Simulation summary

| Compound | Space group | Case | Method | Remark | Result |
|---|---|---|---|---|---|
| NiCs<sub>2</sub>Po<sub>2</sub> | Immm | - | r2SCAN+rVV10 | doubtful: it includes the strain energy of another functional's geometry | formation energy -0.63 eV atom⁻¹ |
| Ba<sub>3</sub>Ge<sub>4</sub> | Cmmm | neutral Ge vacancy (V<sub>Ge</sub>) (site 1 of 4), 28-atom simulation cell, Ba-rich chemical potentials | PET-OMat-S+D3(BJ) (machine-learned potential) | - | E<sub>form</sub> 0.21 eV |
| BaZn2Bi2 | I4/mmm | (100) surface, 5.0 Å film | HSE06 | - | theoretical VBM–CBM gap 0.00 eV |
| InScTe<sub>2</sub> | R3m | Sb-for-Te substitution (Sb<sub>Te</sub>) (site 1 of 2), 1 out of 14 | PBEsol | - | ΔE<sub>sub</sub> 1.08 eV |
| Sn<sub>3</sub>Cu<sub>2</sub> | P6<sub>3</sub>/mmc | - | r2SCAN | - | volume per atom 20.6 Å³/atom |
| CoNi5PdSb | I212121 | - | PET-OMat-S (machine-learned potential) | - | transverse elastic wave velocity in the polycrystal 2.443 km s⁻¹; Debye temperature Θ<sub>D</sub> from the average sound velocity 351.9 K |
| Si<sub>5</sub>CGe<sub>4</sub> | Cm | Mn-for-Si substitution (Mn<sub>Si</sub>) (site 4 of 5), 1 out of 20 | HSE06 | - | electronic DOS in a window of about ±0.4 eV centered on the Fermi energy 0.050 states/eV per atom; degree of spin polarisation around E<sub>F</sub> 51.99 %; total spin magnetic moment of the cell 3.111 Bohr magnetons; highest spin magnetic moment among all atomic sites 3.349 Bohr magnetons |
| CoPTe(010) surface | Pca2<sub>1</sub> | 11.6 Å thick film | LAK | - | CBM depth below vacuum 4.39 eV |
| Ca4AuAg2In | R-3m | - | r2SCAN+SOC | - | electronic DOS in a window of about ±0.4 eV centered on the Fermi energy 0.536 states/eV per atom |
| AlGa<sub>4</sub>In<sub>3</sub>N<sub>8</sub> | R3m | Pb-for-In substitution (Pb<sub>In</sub>) (site 2 of 3), 1 out of 9 | PBEsol | - | ΔE<sub>sub</sub> 2.15 eV |
| Cu<sub>2</sub>RbI<sub>3</sub> | Pnma | - | r2SCAN | - | a 14.18 angstrom; b-axis length 5.228 angstrom; lattice parameter c 11.19 angstrom |
| PtV(110) surface | P4/mmm | 9.4 Å thick film | r2SCAN | - | ⟨d<sub>NN</sub>⟩ 2.617 angstrom; distance between the top and bottom atomic planes of the slab 7.502 angstrom; separation of the closest pair of atoms 2.555 angstrom |
| Tl<sub>2</sub>Pd(101) surface | I4/mcm | 10.9 Å thick film | r2SCAN | doubtful | electronic DOS in a window of about ±0.2 eV centered on the Fermi energy 0.488 states/eV per atom |
| δ-Pd2Al3 | P-3m1 | - | r2SCAN-L | - | electronic DOS in a window of about ±0.4 eV centered on the Fermi energy 0.239 states/eV per atom |
| ZnCu<sub>6</sub>(10-11) surface | R-3 | 12.7 Å thick film | HSE06 | doubtful: it includes the strain energy of another functional's geometry | E<sub>surf</sub> 1.58 J m⁻² |
| Al<sub>2</sub>Ga<sub>2</sub>ZnMgO<sub>8</sub> | Imm2 | - | B3PW91 | doubtful: it includes the strain energy of another functional's geometry | formation energy referenced to the Imma phases of MgGaAlO<sub>4</sub> and ZnGaAlO<sub>4</sub> -1.393 meV per atom |